First-principles data

We ran HSE on a Ba dopant on a Hf site (Ba_Hf) in monoclinic hafnium dioxide (charge -1, spin 1/2, about C1 symmetry, nucleus: O with 1 O at 2.04 Å and 4 Hf at 2.12 to 2.75 Å, with the most spin) (remark: this charge is never the stable one) and found that its isotropic hyperfine parameter a for ¹⁷O is -84.9 MHz, its anisotropic part b of the ¹⁷O hyperfine interaction (A∥ = a_iso + 2b) is -86.2 MHz, its e²qQ/h for ¹⁷O is -7.52 MHz, its EFG asymmetry (V_xx − V_yy)/V_zz is 0.12, its atomic spin population (Voronoi partitioning) is 0.524 electrons and its PAW-sphere s spin population of the atom is 0.014 electrons.
When a Pd dopant on an Al site (Pd_Al) in α-aluminium oxide (#167) (charge -1, spin 1, about C3 symmetry, nucleus: O with 3 Al at 1.81 to 1.95 Å and 1 Pd at 2.18 Å, 2.18 Å from the atom with the most spin, mean of 6 alike) is calculated with PBEsol on HSE06 geometries, the isotropic hyperfine parameter a for ¹⁷O is -30.1 MHz, the anisotropic part b of the ¹⁷O hyperfine interaction (A∥ = a_iso + 2b) is -9.73 MHz, the e²qQ/h for ¹⁷O is 2.09 MHz and the atomic spin population (Voronoi partitioning) is 0.112 electrons.